- GaAl5 (P-6m2), (11-20) surface plane, 4.3 Å film: optB88-vdW (remark: doubtful) density of states within about 0.2 eV of the Fermi level 0.435 states/eV per atom
- Cd5SSe3Te (R3m): Stillinger-Weber (force field) bulk modulus 51 GPa
- W3Se2S3Te (Cm): GFN1-xTB (tight binding) (remark: doubtful: it relaxed to a cell whose proportions differ from the given one's by over 8%) mean electron mass 0.53 m_e
- Sr2MnO3Cl (P4/nmm), (100) surface plane, 5.8 Å film: DFT-LDA largest spin moment on one atom 3.578 μB
- NiCuSn4 (P4/mmm): r²SCAN lattice constant a 4.463 Å, lattice constant c 6.343 Å
- Fe2BiSbO8 (Immm): HSE (remark: not the ground state) net moment 0.83 μB/atom
- Hf2CSe MAX phase: AM05 density of states within about 0.4 eV of the Fermi level 0.213 states/eV per atom
- CaIrO3 (P6322): r²SCAN lattice constant a 5.492 Å, lattice constant c 5.168 Å
- Li2CuAsS4 (I-42m), Cd substitutional on Li, 1 in 8: GGA-PBEsol substitution energy 1.55 eV
- Zr4N3 (I4/mmm), (100) surface, 6.8 Å film: r²SCAN work function 2.60 eV
- Cd2P2O7 (P-1), neutral O-site vacancy (site 1 of 7), 44-atom cell: HSE calculated widest gap near the Fermi level 3.946 eV, calculated gap between filled and empty levels 3.946 eV
- Ag2CuInS4 (I-4), (100) surface plane, 5.6 Å film: DFT-LDA ionization energy 5.56 eV